{"formula": "Li2ThBr6", "sg": "P-31m", "case": "sheet, 2 layers", "xc": "HSE06+D3(BJ)", "calculated minimum vertical band gap [eV]": 5.512}
{"formula": "Mo5Ta2", "sg": "R-3m, no. 166", "case": "(10-11)-oriented surface, 11.4 Å film", "xc": "optB86b-vdW", "remark": "doubtful: it includes the strain energy of another functional's geometry", "specific surface energy [J/m²]": 3.6}
{"formula": "Al8La3Sr", "sg": "Cm, no. 8", "xc": "MS0", "density of states within about 0.4 eV of the Fermi energy [states/eV per atom]": 0.526}
{"formula": "Ge2MnSc2", "sg": "P4/mbm, no. 127", "xc": "HSE06", "remark": "not the ground state", "calculated energy band gap [eV]": 0.0}
{"formula": "ScAgF4", "sg": "P21/c", "xc": "HSE06", "remark": "doubtful: it includes the strain energy of another functional's geometry", "formation energy per atom [eV per atom]": -3.2}
{"formula": "AlPd2Sc4", "sg": "R-3m, no. 166", "xc": "PET-OMat-S (machine-learned potential)", "volume [A^3/atom]": 20}
{"formula": "C8La", "sg": "P6/mmm, no. 191", "case": "(10-11)-oriented surface, 12.7 Å film", "xc": "r2SCAN+D3(BJ)", "vacuum work function [eV]": 1.8}
{"formula": "LuPo", "sg": "Fm-3m, no. 225", "case": "(110)-oriented surface, 6.5 Å film", "xc": "HSE06", "remark": "doubtful: it includes the strain energy of another functional's geometry", "specific surface energy [J/m²]": 0.5}
{"formula": "Ca2MgO3", "sg": "Immm, no. 71", "case": "(001)-oriented surface, 4.9 Å film", "xc": "HSE06", "specific surface energy [J/m²]": 1.6}
{"formula": "CoGe2RuY", "sg": "I-4m2, no. 119", "case": "substitutional As on the Ge site (As_Ge), 25% As", "xc": "r²SCAN", "a-axis lattice constant [Å]": 4.051, "c lattice constant [Å]": 10.10, "⟨dNN⟩ (dopant site, 5-fold coordination) [Å]": 2.408, "ΔV/V (per-atom volumes) [%]": -0.343}
{"formula": "As4Ga4InN", "sg": "Cm, no. 8", "case": "(010)-oriented surface, 5.9 Å film", "xc": "HSE06", "electron affinity [eV]": 4.3}
{"formula": "CdF6Zr", "sg": "Fm-3m, no. 225", "case": "neutral F self-interstitial (F_i), 32-atom cell", "xc": "PBEsol", "net spin magnetisation per cell [μ_B]": 1, "largest on-site spin moment [μ_B]": 0.835}
{"formula": "C2Cr3", "sg": "Cmcm, no. 63", "case": "substitutional N on the C site (N_C) (6-fold site), 1 in 12", "xc": "r2SCAN+rVV10", "density of states within about 0.4 eV of the Fermi energy [states/eV per atom]": 0.732}
{"formula": "Ba3Sb3Sr2", "sg": "P6_3/mcm, no. 193", "case": "neutral Ba-on-Sr antisite defect (Ba_Sr), 32-atom cell", "xc": "r²SCAN", "density of states within about 0.4 eV of the Fermi energy [states/eV per atom]": 0.375}
{"formula": "Ba2Bi2Sn", "sg": "Immm, no. 71", "case": "(001)-oriented surface, 15.3 Å film", "xc": "r²SCAN", "vacuum work function [eV]": 1.3}
{"formula": "F2La2OSe", "sg": "R-3m, no. 166", "xc": "r2SCAN+D3(BJ)", "calculated largest spacing between adjacent energy levels near the Fermi level [eV]": 3.072, "calculated ε(lowest unoccupied) − ε(highest occupied) [eV]": 3.072}
{"formula": "AgBr4Cs2Li", "sg": "P4mm, no. 99", "xc": "HSE06", "median photon energy hν for optical transitions [eV]": 9.678}
{"formula": "Bi2GeSe4", "sg": "R-3m, no. 166", "case": "neutral Se-on-Bi antisite defect (Se_Bi), under +0.8% of biaxial strain in the (0001) plane (on the ordered crystal's own axes), 28-atom cell", "xc": "BEEF-vdW", "density of states within about 0.4 eV of the Fermi energy [states/eV per atom]": 0.427}
{"formula": "ClCsF2", "sg": "C2/m, no. 12", "case": "(100)-oriented surface, 12.5 Å film", "xc": "HSE06", "specific surface energy [J/m²]": 0.1}
{"formula": "S2Se3TeTi3", "sg": "Cm, no. 8", "xc": "rev-vdW-DF2", "density of states within about 0.4 eV of the Fermi energy [states/eV per atom]": 0.404, "alloy formation enthalpy from the P31m parent compounds Ti3S5Te and Ti3Se5Te [meV/atom]": -6.193}
{"formula": "Al6Fe", "sg": "Cmcm, no. 63", "case": "substitutional Ge on the Al site (Ge_Al) (site 2 of 3), 1 in 24", "xc": "LDA", "remark": "doubtful: it includes the strain energy of another functional's geometry", "substitution energy [eV]": 0.6}
{"formula": "ordered In0.25Ga0.75P0.75As0.25", "sg": "Amm2, no. 38", "case": "neutral H interstitial (H_i), 32-atom cell", "xc": "r2SCAN+D4", "calculated largest spacing between adjacent energy levels near the Fermi level [eV]": 1.234, "calculated ε(lowest unoccupied) − ε(highest occupied) [eV]": 0.000}
{"formula": "Ge23Se", "sg": "P1, no. 1", "case": "middle pair", "xc": "PET-OMAD-S (machine-learned potential)", "remark": "doubtful: the cells may differ in a second way, such as a distortion that only some of them made, so their differences needn't come from the stated change", "energy of the pair relative to the two isolated defects [eV]": 0.170}
{"formula": "LaTiAlGe2", "sg": "I-4m2", "xc": "PET-OMat-S (machine-learned potential)", "formation energy per atom [eV per atom]": -0.6}